Computed values

Formula & Space group & Case & Method & Remark & Surface energy γ [J/m²] \\
\hline
Sn$_{8}$AuPd & C222 & (010) face, 5.9 Å film & PBEsol & doubtful: it includes the strain energy of another functional's geometry & 0.42 \\
AlCuCoMn & P4mm & (110) face, 6.3 Å film & SevenNet-l3i5 (machine-learned potential) & not the ground state & 1.47 \\
NbTiZrN$_{3}$ & Imm2 & (010) face, 4.4 Å film & SevenNet-0 (machine-learned potential) & - & 1.15 \\
wurtzite AlN & - & (10$\bar{1}$0) face, 10.8 Å film & MEAM (force field) & - & 1.61 \\